Ru(dmbd)(CO)3 adsorbed on Ru(10-15) precovered with 5.9 CO per nm², 1.69 nm² cell, dmbd: 2,3-dimethylbutadiene; optB88-vdW//rev-vdW-DF2 (remark: the same calculation in rev-vdW-DF2 missed its lab check on clean surfaces; it may split as it lands); change in E_ads with respect to the pristine surface (positive = less strongly bound) 0.41 eV
CH3O* on hfac-precovered Ir(111) (1.9 hfac/nm²), 1.61 nm² cell, hfac: hexafluoroacetylacetonate; rev-vdW-DF2 (remark: this method missed its lab check on clean surfaces; the clean surface's cell may differ in width); change in E_ads with respect to the pristine surface (positive = less strongly bound) -0.06 eV
Rh(acac)(cod) adsorbed on Rh(111) precovered with 23.5 B per nm², 1.57 nm² cell, acac: acetylacetonate, cod: 1,5-cyclooctadiene; r2SCAN+rVV10//rev-vdW-DF2 (remark: the same calculation in rev-vdW-DF2 missed its lab check on clean surfaces; the surface itself rearranges; an adsorbed state may be short-lived; the layer has a lower arrangement that the search missed; the search may have missed a lower arrangement of the layer; the slab's lower magnetic state isn't used; it binds differently on the clean surface); change in E_ads with respect to the pristine surface (positive = less strongly bound) 0.61 eV
MoOCl4 on the (321) surface of molybdenum precovered with 10.8 NH species per nm², 1.11 nm² cell; optB88-vdW//rev-vdW-DF2 (remark: the same calculation in rev-vdW-DF2 missed its lab check on clean surfaces; the layer rearranges into a higher form than its reference, and a lower one may exist; a pose with a barely broken bond is lower; an adsorbed state may be short-lived; it may split as it lands); change in E_ads with respect to the pristine surface (positive = less strongly bound) 2.95 eV